Computed values

Crystal & System & Method & Remark & ε_r^S (static, mean) & Static relative permittivity perpendicular to the film plane, strain held fixed, 4-fold axis inclined about 45° to the normal & Smallest principal static relative permittivity, strain-clamped & Intermediate principal static dielectric constant (strain-clamped) & Largest eigenvalue of the static dielectric tensor at fixed strain \\
\hline
tetragonal (P42/nmc) ZrO2 & clamped to the polar phase's (101) plane at -1% biaxial strain, in its own lowest orientation & r2SCAN & the same calculation in r2SCAN+rVV10 missed its lab check & 48.6 & 44.6 & 17.9 & 60.0 & 68.0 \\